{"formula": "MoO(CH2CHCH2) adsorbed on the Mo(110) surface", "xc": "r2SCAN+rVV10//rev-vdW-DF2", "remark": "the same calculation in rev-vdW-DF2 missed its lab check", "E_f (vs. Mo(s), CH4(g), H2O(g), H2(g)) [eV]": 0.51}
{"formula": "amorphous phase of InGaZnO4 (3 K/ps quench)", "case": "Zn atom (bonded to 4 O and 1 H; to 4 O without the defect; 2.18 Å from the defect) at an O vacancy holding one H (charge -1; as H on metal; the missing O was bonded to 1 In, 1 Ga and 2 Zn; nearest metals Ga at 1.2 Å, Ga at 1.7 Å, Ga at 2.8 Å, Zn at 3.0 Å and In at 3.3 Å)", "xc": "HSE06 on r2SCAN geometries", "remark": "such values missed their lab check; a learned potential made the glass; it may ionize in a larger cell; metals trap two of the electrons, and in HSE06 such forms are almost never as stable as charge +1", "C_Q(⁶⁷Zn) [MHz]": -37.7}
{"formula": "the gas-phase protolysis GeH4 + HCOOH → GeH3OCHO + H2", "xc": "PW6B95-D3(BJ)//ωB97X-D3(BJ)", "remark": "the same calculation in ωB97M-V missed its lab check on activation energies", "enthalpy of the singlet transition state relative to the separated reactants at 298 K [kJ/mol]": 149.1}
{"formula": "amorphous In-Ga-Zn oxide (In:Ga:Zn = 5:1:3)", "case": "In atom (bonded to 6 O at 2.18 to 2.31 Å), defect-free, quenched sample 3", "xc": "HSE06 on r2SCAN geometries", "remark": "such values missed their lab check, which had only other elements; a learned potential made the glass", "nuclear quadrupole interaction constant C_Q(¹¹⁵In) [MHz]": -85}
{"formula": "GaN (wurtzite), Y content 33.3% of cation sites", "case": "(0001) film, +3% biaxial strain, one Ga32Y16N48 SQS, single-domain", "xc": "DFT-LDA", "remark": "not checked against measurements", "e33 piezoelectric coefficient [C/m2]": 2.38, "e31 piezoelectric coefficient [C/m2]": -0.51, "e15 piezoelectric coefficient [C/m2]": -0.19, "e31,f [C/m2]": -1.80}
{"formula": "quartz (silicon(IV) oxide)", "sg": "P3221", "case": "C_O defect, global-minimum configuration found for each charge state", "xc": "HSE06 hybrid DFT", "remark": "the supercell may bias an open shell's anisotropy; not checked against measurements", "hydrostatic strain-induced shift in formation energy for charge state q = -1 at ΔV/V = -1.5%, with EF at the valence band maximum [meV]": 29, "hydrostatic strain-induced shift in formation energy for charge state q = -1 at ΔV/V = +1.5%, with EF at the valence band maximum [meV]": -31, "formation enthalpy change of the defect in charge state -1 with -2% equibiaxial strain in the (001) plane, Fermi energy at the valence-band edge [meV]": 90, "formation enthalpy change of the defect in charge state -1 with +2% equibiaxial strain in the (001) plane, Fermi energy at the valence-band edge [meV]": -107, "ΔE_form (-1% strain, uniaxial stress ∥ [100], q = -1, EF at VBM, most stable orientation) [meV]": 8, "ΔE_form (+1% strain, uniaxial stress ∥ [100], q = -1, EF at VBM, most stable orientation) [meV]": -52}
{"formula": "HfO2", "sg": "Pca21", "case": "interstitial H, charge 0, spin 1/2, about C1 symmetry, nucleus: O with 4 Hf at 2.11 to 2.25 Å, 2.58 Å from the atom with the most spin", "xc": "HSE06 hybrid DFT", "remark": "this charge is never the stable one; the electron may be partly the host's own", "smallest-magnitude principal value of the ¹⁷O hyperfine tensor [MHz]": -7.51, "¹⁷O principal hyperfine coupling constant (middle by magnitude) [MHz]": -7.64, "oxygen-17 hyperfine interaction tensor eigenvalue farthest from zero [MHz]": -18.3, "core contribution to the ¹⁷O Fermi contact term [MHz]": 2.08}
{"formula": "rutile tin(IV) oxide", "sg": "P42/mnm", "case": "O_i defect, charge state 0", "xc": "r2SCAN meta-GGA", "QTAIM charge of a single O atom 3.6 Å away from the defect centre [e]": -1.27, "QTAIM charge of a single O atom 4.0 Å away from the defect centre [e]": -1.28, "QTAIM charge of a single O atom 4.7 Å away from the defect centre [e]": -1.28}
{"formula": "monoclinic (P21/c) HfO2 with Ca on 9.38% of the cation sites and compensating vacancies on 4.69% of the O sites", "case": "stress-free, one quasi-random Hf29Ca3O61 cell", "xc": "DFT (PBEsol)", "⟨ε^S⟩, static relative permittivity": 17.5, "ε_min^S (static, smallest principal value)": 15.4, "intermediate principal value of the clamped static dielectric tensor": 17.9, "largest principal static εr at constant strain": 19.0}
{"formula": "Si(111) with a full layer of H, one on each top Si atom", "case": "etch step (*Si)SiH2F → *SiH + SiHF(g) (SiHF leaving), cell area 1.15 nm²", "xc": "rev-vdW-DF2//r2SCAN+rVV10", "remark": "r2SCAN+rVV10 missed its lab check on barriers; the products lie above the transition state; the saddle covers only part of the step; the saddle may be that of another motion", "activation energy barrier [eV]": 1.82, "overall activation barrier including product desorption (maximum energy increase from any state to a subsequent one) [eV]": 2.25}
{"formula": "Mo substituting for Al at the Σ5 (310)[001] symmetric tilt grain boundary in CsCl-type RhAl", "case": "most stable site, one solute atom per 0.84 nm²", "xc": "r2SCAN meta-GGA", "nearest Rh neighbour distance from the Mo solute [Å]": 2.69, "nearest Al neighbour distance from the Mo solute [Å]": 2.81, "Hirshfeld magnetic moment on the Mo solute atom [μ_B]": 0.00, "Voronoi polyhedral volume of the Mo solute atom [Å3]": 15.8}
{"formula": "m-phase ZrO2 (P21/c) containing aluminum at 6.25% and tantalum at 6.25% of all cations", "case": "Zr28Al2Ta2O64 SQS supercell, one configuration, matched to the polar phase's (001) plane at -2% biaxial strain, own lowest-energy orientation", "xc": "r2SCAN+rVV10", "average volume per cation [Å3]": 33.64, "mean in-plane stress (tensile positive) [GPa]": -7.2}
{"formula": "gaseous dmamp", "case": "name: 1-dimethylamino-2-methyl-2-propoxyl radical", "xc": "ωB97M-V//ωB97X-D3(BJ)", "remark": "not checked against measurements", "vertical ionization potential [eV]": 7.88, "adiabatic ionisation potential (AIP) for forming the rearranged cation [eV]": 4.65, "vertical electron affinity (VEA) [eV]": 1.54, "vertical photodetachment energy of the anion [eV]": 2.09}
{"formula": "bare C54-TiSi2(001)", "case": "Cl atom (in Cl2Si2; bonded to Si; one of 2 alike) of reacted Si2Cl6 (split into Cl2Si2 (on Si and Ti), 3 × Cl (on Ti) and Cl (on Si and Ti)), coverage 0.64 per nm²", "xc": "r2SCAN ΔSCF on r2SCAN+rVV10 geometries", "remark": "its lab check passed, but had no case like this; the thin slab distorts; the surface is metastable, as it has a lower form; other products may be lower", "Cl 2p3/2 core-level binding energy (CLBE, Fermi-level reference, aligned to one measured peak) [eV]": 198.80}
{"formula": "Cu in place of one Co atom 0.9 Å below the Co/Si-terminated CoSi(100) surface", "xc": "rev-vdW-DF2", "remark": "this method missed its lab check on pure metals; the clean slab may be magnetic", "E_f(Cu_Co) vs. solid Cu and FM bulk Co [eV]": 0.86}
{"formula": "zinc-blende Ge0.5Si0.5", "case": "P_Si defect, ordered cell, defect charge +1", "xc": "r2SCAN meta-GGA", "distance of the phosphorus atom from its nominal lattice position [Å]": 0.00}
{"formula": "vacancy-compensated Gd-doped Pca2₁ Hf0.5Zr0.5O2, Gd on 12.5% of cation sites and vacancies on 3.12% of O sites", "case": "(001) thin film under -2% epitaxial strain, equal biaxial, one Hf14Zr14Gd4O62 SQS supercell, single-domain, Cartesian 1 along the longest lattice vector of the polar cell, 3 along +P with fluorite as the zero of polarization", "xc": "DFT-LDA", "remark": "not checked against measurements", "stiffness tensor element c44 [GPa]": 69, "stiffness tensor element c55 [GPa]": 69, "stiffness tensor element c66 [GPa]": 104}
{"formula": "wurtzite indium mononitride", "sg": "P63mc", "case": "Ta_i defect, Δμi = 0 for all elements, relative to the elemental phases", "xc": "r2SCAN with HSE06 band edges", "remark": "an unsure finite-size correction; a lower state may be missing; not checked against measurements", "defect formation energy at mid-gap [eV]": -1.28, "stable charge state q at midgap EF [e]": 5}
{"formula": "the coincidence interface of Ru(0001) with bcc Ta(110)", "case": "matched at 6:5 surface cells, rotated by 19.5°, Ta strained by 0.2% and -1.8%", "xc": "r2SCAN+rVV10", "remark": "the same calculation in r2SCAN missed its lab check; an idealized interface", "Wad [J/m2]": 5.92}
{"formula": "pentamolybdenum trisilicide", "sg": "I4/mcm", "case": "random distribution of Mo on the Si sublattice, concentration 17% on the silicon sublattice, 6.2 per 100 sites overall", "xc": "DFT (PBEsol)", "smallest nearest-neighbour separation between silicon atoms [Å]": 2.39, "d_min(Si–Mo) [Å]": 2.42, "smallest nearest-neighbour separation between molybdenum atoms [Å]": 2.36}
{"formula": "an isolated pair of neutral Ar and Pt atoms", "case": "lowest electronic state found, head-on collision, by centre-of-mass energy", "xc": "scalar-relativistic CCSD(T)", "remark": "not checked against measurements; lacks spin-orbit coupling, which matters here", "minimum approach distance at an energy of 1 eV [Å]": 1.958, "minimum approach distance at an energy of 3 eV [Å]": 1.792, "minimum approach distance at an energy of 10 eV [Å]": 1.574, "minimum approach distance at an energy of 30 eV [Å]": 1.344, "minimum approach distance at an energy of 100 eV [Å]": 1.076}
{"formula": "pyridine adsorbed on GaN(0001), with NH2 on three in four of the top Ga atoms and NH3 on the rest", "case": "coverage 0.95 per nm², intact", "xc": "r2SCAN+rVV10", "remark": "the slab has an unscreened polarization field", "d_min(C_ads···H_surf), nonbonded [Å]": 2.70}
{"formula": "freestanding (111)-oriented monoclinic Hf0.5Zr0.5O2 (P21/c) thin film with a thickness of 5 cation layers", "case": "Hf/Zr in alternate layers, double-sided adsorption, 3 HCl per side, cell area 49 Å²", "xc": "one-shot HSE06 on r2SCAN+rVV10 orbitals and geometries", "remark": "not checked against measurements; sensitive to the arrangement of H", "change in ionization potential relative to the bare film (from the bulk VBM, averaged over both surfaces) [eV]": 1.39}
{"formula": "non-polar orthorhombic (Pbcn) HfO2 with Ni on 3.12% of the cation sites and compensating vacancies on 1.56% of the O sites", "case": "stress-free, one quasi-random Hf31NiO63 cell", "xc": "DFT (PBEsol)", "remark": "not checked against measurements", "min(apc, bpc, cpc) [Å]": 4.907, "middle pseudocubic lattice parameter [Å]": 5.198, "longest pseudocubic lattice parameter [Å]": 5.699}
{"formula": "cuprite (red copper oxide)", "case": "H_i-H_i pair, charge state 0, C1 symmetry", "xc": "HSE06 at r2SCAN's lattice", "remark": "the structure may be metastable in r2SCAN; the defect has a further local mode, which wasn't calculated", "H–O bond length at the defect [Å]": 0.969, "⟨d(H–Cu)⟩ over 2 Cu neighbours of the defect H closest to Cu [Å]": 1.559}
{"formula": "amorphous Al2O3 with 7.2 OH/nm²", "case": "reaction C3H9Si* + H2 → C3H10Si + H* at a full inhibitor layer of (dimethylamino)trimethylsilane (bound by SiMe3(NMe2) + H* → SiC3H9* + C2H7N; 2.7 per nm²), supercell area of 1.11 nm²", "xc": "r2SCAN+rVV10", "remark": "one patch of a glass that a learned potential made; the slab has a lower form", "r(H–O) for the bond formed, product structure [Å]": 0.95}
{"formula": "Ca-Ta co-doped wurtzite GaN with 8.33% Ca and 4.17% Ta on the cation sites", "case": "zero stress, one Ga42Ca4Ta2N48 special quasirandom structure (SQS), single-domain", "xc": "DFT-LDA", "remark": "not checked against measurements", "e33 piezoelectric coefficient [C/m2]": 1.04, "e31 piezoelectric coefficient [C/m2]": -0.47, "e15 piezoelectric coefficient [C/m2]": -0.32, "e31,f [C/m2]": -0.84}
{"formula": "an O vacancy near the interface of amorphous SiO2 on amorphous InGaZnO4", "case": "1.3 Å into the amorphous InGaZnO4 from interface 1, total charge +1, reaction: H in the O vacancy → the vacancy + H on a nearby anion", "xc": "r2SCAN meta-GGA", "remark": "one path at one site in one model; not checked against measurements", "forward energy barrier [eV]": 1.40}
{"formula": "Nb3Si2", "sg": "P4/mbm", "xc": "RPBE//rev-vdW-DF2", "remark": "not checked against measurements", "free energy of formation at 200 °C from harmonic phonons [eV per atom]": -0.622, "free energy of formation at 300 °C from harmonic phonons [eV per atom]": -0.617, "free energy of formation at 400 °C from harmonic phonons [eV per atom]": -0.612}
{"formula": "β-Ga2O3", "sg": "C2/m", "case": "Rh on Ga's site, on the 4i site with 6 O neighbours at a mean 2.00 Å", "xc": "G0W0 from r2SCAN + r2SCAN relaxation energies", "remark": "less sure for a partly filled d or f shell; the host's gap may be too narrow; not converged with the cell's size; not checked against measurements", "transition level ε(+/0) measured from the VBM [eV]": 1.99}
{"formula": "gas-phase dissociative ionization e⁻ + NMe2Pr → CH3NCH2CH2CH3 + CH3⁺ + 2 e⁻", "case": "parent molecule: N,N-dimethylpropylamine", "xc": "B2GP-PLYP-D3(BJ)//ωB97X-D3(BJ)", "remark": "this method's mean absolute error is over its lab check's limit", "thermochemical threshold at 0 K [eV]": 12.94}
{"formula": "gas-phase dissociation InMeI⁻ → InMe⁻ + I", "xc": "ωB97M-V//ωB97X-D3(BJ)", "remark": "not checked against measurements", "dissociation energy D_0 [eV]": 3.74}